First-principles data

wurtzite AlN [P6₃mc, No. 186], C incorporated on the N sublattice (C_{N}), neutral, 1 unpaired electron, 1e20 defects/cm³; HSE06 (partly with r2SCAN force constants) + T-matrix and Boltzmann transport (remark: the same calculation in r2SCAN missed its lab check; leaves out scattering by the defect's spin or reorientation; from a small supercell, whose images affect the defect strongly); mode-averaged phonon scattering rate at 2 THz due solely to defect-induced mass disorder 0.00061 ns⁻¹; mode-averaged phonon scattering rate at 3 THz due solely to defect-induced mass disorder 0.0030 ns⁻¹; mode-averaged phonon scattering rate at 4 THz due solely to defect-induced mass disorder 0.0095 ns⁻¹; mode-averaged phonon scattering rate at 6 THz due solely to defect-induced mass disorder 0.052 ns⁻¹; mode-averaged phonon scattering rate at 8 THz due solely to defect-induced mass disorder 0.25 ns⁻¹; mode-averaged phonon scattering rate at 12 THz due solely to defect-induced mass disorder 0.16 ns⁻¹
gas-phase dissociation IrCp(CO)(SMe2)⁻ (in loosely held pieces) → IrCp(CO)⁻ + Me2S; ωB97M-V//ωB97X-D3(BJ) (remark: not checked against measurements; the ion is at best metastable; a dipole-bound anion wouldn't show in this basis); energy of dissociation at 0 K 0.42 eV
IrSi [Pnma, No. 62], Si_Ir–V_Ir defect complex; GGA-PBEsol (remark: the same calculation in r2SCAN missed its lab check on diffusion in compounds; the perfect crystal would probably distort at 0 K; a lower path may exist; the crystal distorts easily, so it may depend on the cell); energy barrier for migration in the a direction, E_m 3.04 eV; migration barrier along b 2.38 eV; migration energy along b, referenced to the lowest-energy metastable state on the migration path 1.91 eV; migration energy along the c axis 2.95 eV
hcp-Ru/rock-salt-TiN/hcp-Ru stack with (0001) electrodes and an 11-atomic-layer, N-terminated TiN(111) barrier, listed from the bottom up, matched at 9:7:9 surface cells, strained by up to 1.6%, each crystal's close-packed rows turned from the last one's by 19° then 19°; GGA-PBEsol (remark: the same calculation in r2SCAN missed its lab check; an idealized interface); W_ad between the TiN and the upper Ru 3.18 J/m²
C49 ZrSi₂, (010) top surface, current along [001], single crystal with fully diffuse surfaces; r2SCAN + a Boltzmann size-effect model (remark: not checked against measurements; its bulk resistivity comes from a calculation that missed its lab check); resistivity at 295 K for a film thickness of 5 nm 21.1 μΩ·cm; resistivity at 295 K for a film thickness of 10 nm 16.8 μΩ·cm; resistivity at 295 K for a film thickness of 20 nm 14.4 μΩ·cm
clean tungsten (110) surface, reaction Mo(CO)6 → Mo(CO)5* + CO* at a full inhibitor layer of 1-hexyne (bound by BuCCH → C6H9* + ½ H2; 5.4 per nm²), less one molecule per cell,, 1.48 nm² cell, gas at 10 Pa; transition-state theory on r2SCAN+rVV10 (remark: not checked against measurements; a structure isn't fully relaxed; an upper limit; from a constrained structure, not a true saddle; other bonds change too; the top may be a constrained point on the way into the layer; the true top may be higher; with estimated vibrations); log10 of the reactive uptake coefficient at 250 °C -20.0
SiO₂ in the amorphous state, one H2 molecule; transition-state theory on PBE0-D3(BJ) on r2SCAN+rVV10 geometries (remark: not checked against measurements; a learned potential made the glass; uncertain by an order of magnitude or more; in some cells one of the path's saddles is unconfirmed, so the barrier may be too low); log10 of the permeation coefficient in mol/(m·s·Pa) (low-pressure limit, 25 °C, median of 5 cells) -18.7; log10 of the permeation coefficient in mol/(m·s·Pa) (low-pressure limit, 200 °C, median of 5 cells) -16.6; log10 of the permeation coefficient in mol/(m·s·Pa) (low-pressure limit, 400 °C, median of 5 cells) -15.5; log10 of the permeation coefficient in mol/(m·s·Pa) (low-pressure limit, 900 °C, median of 5 cells) -14.2
rutile SnO₂, Mg incorporated on the Sn sublattice (Mg_{Sn}), charge +1, spin 3/2, about Cs symmetry, nucleus: Sn with 6 O at 2.01 to 2.16 Å, 2.16 Å from the atom with the most spin, mean of 2 alike; r2SCAN on HSE06 geometries (remark: a lower, rearranged state exists; the ground state is unsure; the isotropic part lacks core polarization); ¹¹⁹Sn isotropic hyperfine parameter 54.0 MHz; ¹¹⁹Sn dipolar hyperfine coupling T (A∥ = a_iso + 2T) 1.79 MHz
one Li atom on free-standing monolayer 1T-PtS2 with two S vacancies, one in each face and as close as they can be, where it lands; r2SCAN+rVV10 (remark: this method missed its lab check); atom-to-midplane distance of the sheet 2.14 Å
SiH4 adsorbed on Si-terminated tetragonal MoSi2(112); rev-vdW-DF2 (remark: this method missed its lab check); adsorption energy ΔE_ads (exothermic negative) -0.23 eV
bare NiAl(110), reaction aniline → C6H6N* + H* (by C-H scission), 0.92 nm² cell; r2SCAN+rVV10 (remark: not checked against measurements); E(adsorbed products) − E(separated reactants) -0.73 eV
gaseous RuOCl4⁻, doublet, anion of: tetrachlorooxoruthenium; ωB97X-D3(BJ); maximum Cl-Ru-O angle 115 °
Hf(N(CH₃)₂)(NH) on the Hf/N-terminated HfN(100) surface; rev-vdW-DF2 (remark: the program warned about an electronic state); d_min(Hf–N), adsorbate Hf to surface N 2.06 Å; shortest Hf(adsorbate)–Hf(surface) bond length 3.06 Å; d_min(N–Hf), adsorbate N to surface Hf 2.15 Å; largest Hf-N bond length inside the adsorbate 2.27 Å; d_C–N of the adsorbed species 1.47 Å
bare monoclinic HfO2(-111), ordered monolayer of the sulfonic acid C6H6O3S (R-SO3H → RSO3* + H*, R = phenyl, H* on a surface anion), 2.29 molecules per nm², 1 per cell; rev-vdW-DF2 (remark: not checked against measurements); average reaction energy per adsorbate (uncoated surface and gas as reference, negative = favourable) -3.48 eV; reaction energy per unit area relative to the uncoated surface and gas-phase molecules (negative = favorable) -8.0 eV/nm²
Rh [Fm-3m], Al-O pair (Al on Rh's site and interstitial O), 108-site supercell, 4.18 Å apart, sharing 1 host neighbour, O beside 4 Rh; RPBE on rescaled r2SCAN geometries (remark: not checked against measurements; the interaction reaches far, so further shells and periodic images may matter); pair binding energy (positive when binding is favorable) 0.093 eV
aqueous equilibrium [Cu(H2O)6]²⁺ + P2O7⁴⁻ ⇌ [Cu(P2O7)(H2O)4]²⁻ + 2 H2O, ligand, in any protonation state: pyrophosphate; ωB97M-V/SMD//B3LYP-D4 with no outer waters (remark: this method missed its lab check; the method's mean absolute error on like measurements is 8.1 log units); base-10 logarithm of the binding constant K at 25 °C 31.6; standard Gibbs free energy change for the reaction at 25 °C -180.4 kJ mol⁻¹